| crystal | symmetry | case | theory | remark | result |
|---|---|---|---|---|---|
| an N vacancy with added F near the interface of Si3N4 on the polar faces of GaN | - | 3.4 Å into the amorphous Si3N4 from interface 1, the Ga face, (0001), of GaN against Si3N4 | HSE06 | one site in one model; not checked against measurements | ΔE(passivation) with F2 molecules as the source or sink of atoms, for ε_F at midgap in GaN (negative values exothermic) -4.45 eV; reaction energy for defect + HF → passivated defect + 1/2 H2 (negative if exothermic), Fermi level at midgap of GaN -1.54 eV |
| MgO | - | Pd replacing Mg, uncharged, 2 unpaired e⁻ | PBEsol (partly with r2SCAN force constants) + T-matrix and Boltzmann transport | the same calculation in r2SCAN missed its lab check; leaves out scattering by the defect's spin or reorientation | lattice contribution to the thermal conductivity at 300 K with 1 × 10¹⁷ defects per cm³ 54.2 W/mK; phonon heat conductivity for 1 × 10¹⁸ defects per cubic centimetre at 300 K 53.9 W/mK; k_L (300 K, defect conc. 1e19 cm⁻³) 51.8 W/mK; lattice thermal conductivity κ_L (300 K, 1e20 defects/cm³) 41.2 W/mK; phonon thermal conductivity at 300 K and a defect density of 1 × 10²¹ cm⁻³ 19.8 W/mK |
| hydroxylated monoclinic ZrO2(-111) surface (4.5 bridging OH/nm²) | - | O atom (bonded to C, and to Zr of the surface; accepting an H bond from O) of intact adsorbed CF3COOH, adsorbed at a surface density of 0.75 × 10¹⁴ per cm² | PBEsol ΔSCF on r2SCAN+rVV10 geometries | its lab check passed, but had no case like this; at best metastable, as a reacted form is lower; a bond of the surface opens | binding energy E_b of the oxygen 1s level with respect to the vacuum level of the surface without adsorbates (calibrated to one measured line) 536.16 eV; E_B(O 1s) − E_B(substrate O 1s) 1.33 eV |
| SiH2Cl2* → SiHCl2* + H*, Ni/Si-terminated NiSi(111), 1.9 Me-amd nm⁻² precoverage | - | 1.54 nm² cell, Me-amd: N,N'-dimethylacetamidinate | RPBE//rev-vdW-DF2 | the layer rearranges into a higher form than its reference, and a lower one may exist; the barrier may be too high, as the path starts above the reactants' lowest state; the search may have missed a lower arrangement of the layer; the saddle is mainly another motion than the bond's breaking | E_TS − E(separately adsorbed products) 1.46 eV |
| F interstitial in a stack of amorphous Ta2O5 between two TiN(001) electrodes with 5.2 more O per nm² | - | distance to the outermost electrode plane 2.0 Å, interface 1, sheet density 8.6×10¹³ cm⁻² | HSE06 | one site in one model; not checked against measurements | defect formation energy at the electrode Fermi level, referenced to F2 molecules -2.56 eV |
| the gas-phase oxidative addition CuCp + SiH2Cl2 → CuH(SiHCl2)Cp | - | - | transition-state theory with Eckart tunneling on PW6B95-D3(BJ)//ωB97X-D3(BJ) | the same calculation in ωB97M-V missed its lab check on rates; part of the path wasn't followed, so the barrier may be higher; needs a change of spin, so may be far slower; may be far slower at low pressure; a path in another spin may be far faster | log10 of the triplet-channel high-pressure limiting rate coefficient in cm³ molecule⁻¹ s⁻¹ at 100 °C -35.2; log10 of the triplet-channel high-pressure limiting rate coefficient in cm³ molecule⁻¹ s⁻¹ at 200 °C -30.5; log10 of the triplet-channel high-pressure limiting rate coefficient in cm³ molecule⁻¹ s⁻¹ at 300 °C -27.4; log10 of the triplet-channel high-pressure limiting rate coefficient in cm³ molecule⁻¹ s⁻¹ at 400 °C -25.2 |
| HfZrO4 | #7 | H at an interstitial site next to Al replacing Zr, polar orthorhombic phase, Hf and Zr in alternate (001) planes, charge -1, spin 1/2, about C1 symmetry, nucleus: Al with 6 O at 1.88 to 2.04 Å, part of the defect, 3.91 Å from the atom with the most spin | r2SCAN on HSE06 geometries | this charge is never the stable one; the isotropic part lacks core polarization | ²⁷Al isotropic hyperfine coupling constant 0.85 MHz; axial part b of the aluminum-27 hyperfine interaction (A∥ = A_iso + 2b) 0.30 MHz |
| formation of Al(N(CH3)2)(Cp)* and N(CH3)2* from Al(N(CH3)2)2(Cp)* on IrAl(110) terminated by both Al and Ir atoms | - | - | rev-vdW-DF2 | this method missed its lab check; an adsorbate's ring lies on the surface, and has nearly left its metal | forward activation barrier from the adsorbed reactant 1.11 eV |
| α-cristobalite SiO2(101) with a single-silanol density of 4.9 nm⁻² | - | band of the O-H stretch of OH bonded to Hf (the lower in wavenumber of 2 such; one mode per cell) at the reacting site after the step Hf-O-H* + Ti(OMe)4 → Hf-O-Ti(OMe)3* + MeOH (earlier: HfCl4 binds at O-H and loses Cl as HCl, then H2O replaces the grafted group's Cl with OH, releasing HCl (three times)), 1.6 nm² supercell | GGA-PBEsol | such values missed their lab check in r2SCAN+rVV10; the product may have lower forms | wave number (harmonic) 3707 1/cm |
| bixbyite In2O3 | Ia-3 | Na on In's site, on the In site with 6 O neighbours at a mean 2.19 Å, net spin 1 μB at charge +1 and 0 μB at charge 0 | r²SCAN | the same atoms are lower as another defect; the host also self-traps holes; from an extrapolated curve; such barriers missed their lab check, and real ones can be far lower | classical activation energy for hole capture at charge 0, from the CC diagram 0.08 eV; ΔE_b for h⁺ capture (Marcus), initial charge state 0 0.11 eV |
| reaction of adsorbed acac with adsorbed O to give adsorbed CH3C(O)CHC(CH2)O and OH on Ir(100) | - | acac: acetylacetonate | rev-vdW-DF2 | - | carbon-hydrogen distance in the activated complex (bond being broken) 1.40 Å; r(H···O) of the newly forming bond in the transition structure 1.20 Å; ν_imag of the transition state (magnitude, slab frozen) 1154 1/cm; net QTAIM charge on the adsorbate in the transition state -1.26 e; change in forward activation energy on including zero-point energy -0.12 eV |
| aqueous oxidation of the Ge-Ge bond of GeH-Ge at a corner of a ten-atom cage cut from germanium and capped with H, as on a (111) face (a cluster model of germanium) by H2O2 | - | concerted oxidation with 3 additional explicit waters, etchant concentration 1 mol L⁻¹ | B3LYP-D4/C-PCM | this method missed its lab check; B3LYP-D4 and ωB97M-V disagree, so the saddle may be misplaced; ωB97M-V's barriers for Ge and SiGe are far above those from measured etch rates | Gibbs energy change at 25 °C on going from the structure at the foot of the ωB97M-V barrier to the one at its top 139.5 kJ mol⁻¹ |
| atomic Cl adsorbed on Si-terminated CoSi2(111) precovered with 3.4 acac per nm² | - | 1.49 nm² cell, acac: acetylacetonate | RPBE//rev-vdW-DF2 | the same calculation in rev-vdW-DF2 missed its lab check on clean surfaces; the surface itself rearranges; the layer has a lower arrangement that the search missed | adsorption energy ΔE_ads (exothermic negative) -3.35 eV |
| the gas-phase ligand exchange Al(CH3)2Cl + SiH2I2 → Al(CH3)ClI + SiH2ICH3 | - | - | CCSD(T)//ωB97X-D3(BJ) | not checked against measurements | reaction enthalpy ΔH_r (298 K) -74.7 kJ mol⁻¹ |
| fluorinated bixbyite Y2O3(111), with 3.1 bridging F per nm² | - | surface Y atom (bonded to 5 O, and to 2 O of the adsorbate; 1.4 Å below the adsorbate-free surface's top heavy atom) beside reacted acetylacetone (enol) (split into C5H7O2 (on Y) and H (on O)), coverage 0.52 per nm² | PBEsol ΔSCF on r2SCAN+rVV10 geometries | its lab check passed, but had no case like this; other products may be lower; less sure for a transition metal in a compound | E_B(Y 3d5/2) − E_B(substrate Y 3d5/2) 0.46 eV |
| uncovered (0001) face of titanium | - | O atom (bonded to 3 Ti of the surface) of reacted acetylacetone (enol) (split into C5H7O (on Ti), O (on Ti) and H (on Ti)), adsorbed at a surface density of 0.84 × 10¹⁴ per cm² | r2SCAN on r2SCAN+rVV10 geometries | other products may be lower | Bader charge on O in the ground state -1.25 e; QTAIM charge of O in the presence of the core hole, including the hole's charge -0.82 e; increase in the adsorbate's Bader electron population with the core hole (an overestimate of the charge transfer) 0.61 |
| a-TeO2 | - | reaction Te-O + HF → Te-F + H-O of one molecule with one Te-O bond, one bond chosen as representative, 1.91 Å long, coordination 3 O at the attacked Te and 2 Te at the leaving O, angle at that O 131° | PBE0-D3(BJ) on r2SCAN+rVV10 geometries | the same calculation in r2SCAN+rVV10 missed its lab check on reaction energies; a learned potential made the glass; the molecule splits at another bond first; the attacked bond doesn't fully break | energy of the product minus that of the free molecule plus the empty glass -0.22 eV |
| gaseous TeH(NEt2) | - | name: (diethylamido)hydridotellurium | CCSD(T)//ωB97X-D3(BJ) | not checked against measurements | vertical ionisation energy (VIE) 8.23 eV; AEA to a weakly bound anionic complex of fragments 0.68 eV; vertical detachment energy of the anion (weakly bound fragments) 2.35 eV |
| low-density amorphous InGaZnO4 (5.24 g/cm³) | - | O atom (neighbours Ga at 1.83 Å (which has 4 O), In at 2.15 Å (5 O), In at 2.18 Å (5 O)), melt-quench model no. 5, without defects, 1 eV smearing, energy calibration from the experimental ZnO peak position | LAK with a full core hole on r2SCAN geometries | such values missed their lab check; a learned potential made the glass | onset energy of the oxygen K-edge NEXAFS spectrum at the 0.25 Mb level 531.64 eV; E_centroid (O K-edge XAS, 528–548 eV) 538.20 eV; O K-edge XAS peak position (1st of 2 peaks) 533.2 eV; O K-edge XAS peak position (peak 2 of 2) 541.3 eV |
| amorphous indium gallium zinc oxide with an atomic ratio of In:Ga:Zn = 1:4:1 | - | Zn atom (neighbours O at 2.00, 2.01 and 2.06 Å; H at 1.64 Å; nearest metal Ga at 2.74 Å; 1.64 Å from the defect) at interstitial H (charge -1; as H on metal; nearest metals Zn at 1.6 Å, Ga at 1.8 Å, Ga at 2.4 Å, Ga at 2.8 Å and Ga at 2.9 Å) | LAK ΔSCF on r2SCAN geometries | not checked against measurements; a learned potential made the glass; usually not the lowest form at this charge; includes a lasting rearrangement of the glass; without the cell's charged background, about 0.2 eV higher per unit of positive charge | Zn 2p BE shift vs. mean Zn BE of the defect-free film 0.57 eV |
| F2 on chlorinated rutile TiO2(110) (2.6 terminal Cl and 2.6 bridging Cl per nm²) | - | molecularly adsorbed at 0.87 per nm² | ωB97M-V//r2SCAN+rVV10 | not checked against measurements; depends on the slab's thickness; at best metastable, as a reacted form is lower in r2SCAN+rVV10 | adsorbate binding energy E_b (more negative = stronger binding) -0.13 eV |
| a-GaZnO (Ga:Zn = 1:5) | - | O atom (bonded to 1 Ga and 3 Zn; 3.62 Å from the defect) at an O vacancy (charge +2; the missing O was bonded to 2 Ga and 1 Zn; nearest metals Ga at 2.1 Å, Zn at 2.6 Å, Zn at 3.0 Å, Ga at 3.3 Å and Zn at 3.4 Å) | r²SCAN | not checked against measurements; a learned potential made the glass; without the cell's charged background, about 0.2 eV higher per unit of positive charge; with the core hole its sign may differ | initial-state ΔBE(O 1s) vs. the O mean in the defect-free film 0.49 eV; defect-induced initial-state shift in the O 1s binding energy of the same atom 0.24 eV |
| attack of H2O2 on the oxidized niobium nitride surface model NbO(OH)2-NHNbO(OH)2 in water that cleaves Nb–N and leaves O–O intact | - | extra explicit waters: 3, etchant: 1 M, path: new group binds to the metal first | ωB97M-V/SMD//B3LYP-D4 | this method missed its lab check; includes the metal's uptake of water; the metal may hold too few waters; forms with a further bridge, which can be much lower, were left out | free energy of the pre-reaction complex with respect to the isolated reactants at 25 °C -59.8 kJ mol⁻¹; ΔG of the first intermediate (bond unbroken, new non-aqua ligand on the metal) vs. separated reactants at 25 °C -73.9 kJ mol⁻¹; Gibbs energy ΔG of transition state 2 (transfer of hydrogen) relative to the infinitely separated reactants at 25 °C -68.1 kJ mol⁻¹; ΔG(separated reactants → Int2) at 25 °C, with the bond still intact and a new ligand other than water on the metal -74.2 kJ mol⁻¹; G(TS3, Nb-N breaking + H transfer) − G(separated reactants) at 25 °C -66.6 kJ mol⁻¹ |
| isolated Zn atom on free-standing monolayer octahedral (1T) PtSe2 with one Pt site vacant | - | - | HSE06+rVV10 on r2SCAN+rVV10 geometries | the same calculation in r2SCAN+rVV10 missed its lab check; may not be converged; the highest hop lies on one face, not in the crossing | E_TS (through-sheet penetration, free atom = 0) -0.28 eV; energy relative to an adatom on the pristine sheet at the transition state for passing through -0.09 eV |
| anatase TiO2 supercell of 16 formula units with 1 Ti replaced by Y and 1 Li added interstitially | - | lowest in energy of the arrangements tried, cell shape and volume relaxed, space group P1, parent anatase cell axes with a ≤ b | r2SCAN+rVV10 | not checked against measurements | lattice parameter a 3.813 Å; b lattice parameter 3.830 Å; c 9.602 Å; volume per formula unit 35.05 Å3; maximum deviation of the cell angles from 90° 0.1 deg |
| clean Rh(111) single-crystal surface | - | ordered monolayer of the thiol C7H8S (R-SH → RS* + ½ H2, R = benzyl), molecules packed at 4.6 per nm², 2 to a cell | r2SCAN+rVV10 on rev-vdW-DF2 geometries | this kind of calculation missed its lab check; such changes were mostly too negative | ΔΦ -1.56 eV |
| silicon-doped In2O3 (Ia-3) containing 4.8×10²⁰ cm⁻³ of substitutional Si_In (1.56% of that sublattice) | - | neutral impurity under periodic boundary conditions, site surrounded by 6 O, site-symmetry group -3, cell held at the undoped r2SCAN lattice, without spin-orbit coupling | LAK on r2SCAN geometries | the same calculation in HSE06 missed its lab check; another form is close in energy, and other methods may prefer it | E_F − E_VBM 2.682 eV; optical band gap widening 0.774 eV; conduction-electron optical mass m_opt 0.336 m_e; unscreened free-carrier plasma energy 1.40 eV |
| isolated S adatom on Au(100) | - | - | RPBE | not checked against measurements | ΔE_ads from the free atom (negative = exothermic) -3.236 eV |
| uncoated wurtzite-phase ZnO (10-10) | - | ordered monolayer of the alcohol C10H5F17O (R-OH → RO* + H*, R = 1H,1H,2H,2H-perfluorodecyl, H* on a surface anion), molecules packed at 2.39 per nm², 2 to a cell | r2SCAN+rVV10 on rev-vdW-DF2 geometries | this kind of calculation missed its lab check; such changes were mostly too negative; protons moved, so the layer isn't quite the equation's product | ΔΦ (vacuum level shift, no band bending) 0.05 eV |
| a free-standing (111) film of 6 cation layers cut from polar orthorhombic (Pca21) ZrO2 | - | polar axis c, with 1 × (OH⁻ added on the positive face and H⁺ added on the negative face), doped with 1 La for Zr and 1 interstitial H per 46 Å² cell, dopants in the outermost cation layer at the polarization's positive face | r2SCAN+rVV10 | this method missed its lab check | seg. energy w.r.t. mid-film (negative means favorable) -2.397 eV per La |
| Si0.5Ge0.5(100)-(2×1):Cl (one Cl per dimer atom) | - | etch step (*Ge)(*Si)(*SiCl)GeCl + Cl2(g) → (*Ge)(*Si)GeCl2 + *SiCl2 (Cl2 breaking the Ge-Si dimer bond), Ge bound before reaction to one Cl (2.16 Å), two Si (2.41 and 2.47 Å) and another Ge (2.44 Å), of which the 2.47 Å bond breaks, 1.22 nm² in-plane cell | HSE06-D3(BJ)//r2SCAN+rVV10 | a state is metallic, and so sensitive to the k-mesh; its electronic state is in doubt; its k-points omit Γ, so the gap may be too wide; one random arrangement of the alloy | computed band gap of the thin slab at the transition state, including surface states 0.00 eV |
| gas-phase oxidative addition of NH3 to RhH(PF3)3 to form RhH2(NH2)(PF3)3 | - | - | PBE0-D3(BJ)//ωB97X-D3(BJ) | the same calculation in ωB97M-V missed its lab check on activation energies; the saddle lies below the product | enthalpic barrier at 298 K from infinitely separated reactants along the singlet reaction path 121.3 kJ mol⁻¹ |